PBEsol predicts that the Co2MoSi3 (11-20) surface in R3m, rhombohedral (7.6 Å thick) has a mean NN distance of 2.268 angstrom, a distance between the top and bottom atomic planes of the slab of 5.773 angstrom and a shortest interatomic distance d_min of 2.231 angstrom. r2SCAN gives the (001) surface of HfAg in P4/nmm (6.5 Å film) a mean NN distance of 2.860 angstrom, a distance between the top and bottom atomic planes of the slab of 4.605 angstrom and a shortest interatomic distance d_min of 2.844 angstrom. HSE06 gives the (11-20) surface of delafossite ScCuO2 in R-3m (4.8 Å film) a mean NN distance of 1.875 angstrom, a distance between the top and bottom atomic planes of the slab of 3.088 angstrom and a shortest interatomic distance d_min of 1.815 angstrom. r2SCAN gives the BaCo2N2 (101) surface in I4/mcm, tetragonal (7.5 Å thick) a mean NN distance of 1.983 angstrom, a distance between the top and bottom atomic planes of the slab of 5.790 angstrom and a shortest interatomic distance d_min of 1.665 angstrom. r2SCAN gives the (100) surface of MgSeO3 in Pnma (11.8 Å film) a mean NN distance of 1.799 angstrom, a distance between the top and bottom atomic planes of the slab of 10.87 angstrom and a shortest interatomic distance d_min of 1.710 angstrom. HSE06 gives the (100) surface of Rb2CaCl2I2 in I4/mmm (13.3 Å film) a mean NN distance of 3.066 angstrom, a distance between the top and bottom atomic planes of the slab of 10.86 angstrom and a shortest interatomic distance d_min of 2.656 angstrom. r2SCAN predicts that the (100) surface of BaSrCa2Sb2O in I4mm (12.0 Å film) has a mean NN distance of 2.768 angstrom, a distance between the top and bottom atomic planes of the slab of 9.861 angstrom and a shortest interatomic distance d_min of 2.326 angstrom. r2SCAN gives the Cs3Cl2Br (10-10) surface in P-3m1, trigonal (8.6 Å thick) a mean NN distance of 3.290 angstrom, a distance between the top and bottom atomic planes of the slab of 6.974 angstrom and a shortest interatomic distance d_min of 3.237 angstrom. r2SCAN gives the Ni6GaAl5 (010) surface in Cmmm, orthorhombic (18.3 Å thick) a mean NN distance of 2.457 angstrom, a distance between the top and bottom atomic planes of the slab of 16.48 angstrom and a shortest interatomic distance d_min of 2.386 angstrom. r2SCAN predicts that the LaPtPdIn (11-20) surface in P-6m2, hexagonal (6.9 Å thick) has a mean NN distance of 2.787 angstrom, a distance between the top and bottom atomic planes of the slab of 4.917 angstrom and a shortest interatomic distance d_min of 2.670 angstrom. r2SCAN predicts that the Pd2Te3 (10-10) surface in P-3m1, trigonal (10.6 Å thick) has a mean NN distance of 2.693 angstrom, a distance between the top and bottom atomic planes of the slab of 9.525 angstrom and a shortest interatomic distance d_min of 2.662 angstrom. rVV10 gives an atomically thin sheet of TaSnS4 in C2/m, monoclinic (N = 3 layers) a mean NN distance of 2.503 angstrom, a thickness d from the bottommost to the topmost atom of 14.38 angstrom and a mean interlayer d-spacing of 5.725 angstrom. r2SCAN predicts that the PdPb2 (100) surface in I4/mcm, tetragonal (13.8 Å thick) has a mean NN distance of 2.845 angstrom, a distance between the top and bottom atomic planes of the slab of 12.62 angstrom and a shortest interatomic distance d_min of 2.785 angstrom. PBEsol predicts that a (110) slab of PtAg3Zn4 (about 8 Å thick, with indium in place of the outermost silver) has a mean NN distance of 2.669 angstrom, a thickness d from the bottommost to the topmost atom of 7.294 angstrom and a d_NN between a substituted site and the rest of the film of 2.810 angstrom. PBEsol gives a (110) slab of WNi2 (parent-cubic {111} orientation, thickness of about 11 Å, with replacement of the outermost nickel by palladium) a mean NN distance of 2.531 angstrom, a thickness d from the bottommost to the topmost atom of 8.839 angstrom and a d_NN between a substituted site and the rest of the film of 2.545 angstrom. r2SCAN predicts that the MnCoPt2Ni2 (001) surface in P2/m, monoclinic (19.0 Å thick) has a mean NN distance of 2.569 angstrom, a distance between the top and bottom atomic planes of the slab of 17.06 angstrom and a shortest interatomic distance d_min of 2.543 angstrom. HSE06 predicts that the (100) surface of Ca2CdAsBi in Cmc21 (8.9 Å film) has a mean NN distance of 2.818 angstrom, a distance between the top and bottom atomic planes of the slab of 7.203 angstrom and a shortest interatomic distance d_min of 2.672 angstrom. PBEsol gives the (001) surface of Ruddlesden-Popper Sr2TiO4 in I4/mmm (6.3 Å film) a mean NN distance of 2.148 angstrom, a distance between the top and bottom atomic planes of the slab of 3.930 angstrom and a shortest interatomic distance d_min of 1.938 angstrom. HSE06 gives the (010) surface of NaBi2NbO6 in P21/c (6.0 Å film) a mean NN distance of 2.004 angstrom, a distance between the top and bottom atomic planes of the slab of 5.457 angstrom and a shortest interatomic distance d_min of 1.795 angstrom. r2SCAN predicts that the TiPd5Cu2 (100) surface in I4/mmm, tetragonal (5.9 Å thick) has a mean NN distance of 2.601 angstrom, a distance between the top and bottom atomic planes of the slab of 4.053 angstrom and a shortest interatomic distance d_min of 2.562 angstrom. r2SCAN gives the (110) surface of Rb2Pt3S4 in Fmmm (8.3 Å film) a mean NN distance of 2.547 angstrom, a distance between the top and bottom atomic planes of the slab of 6.768 angstrom and a shortest interatomic distance d_min of 2.259 angstrom. PBEsol predicts that the V2O3 (11-20) surface in R-3, rhombohedral (4.8 Å thick) has a mean NN distance of 1.862 angstrom, a distance between the top and bottom atomic planes of the slab of 4.378 angstrom and a shortest interatomic distance d_min of 1.724 angstrom. r2SCAN+D3(BJ) predicts that an atomically thin sheet of WMoVSe6 in Cm, monoclinic (N = 2 layers) has a mean NN distance of 2.500 angstrom, a thickness d from the bottommost to the topmost atom of 9.837 angstrom and a mean interlayer d-spacing of 6.450 angstrom. r2SCAN+D3(BJ) gives a sheet of RuS in P4/nmm (1 layer) a mean NN distance of 2.291 angstrom, a thickness d from the bottommost to the topmost atom of 2.476 angstrom and an a of 3.855 angstrom.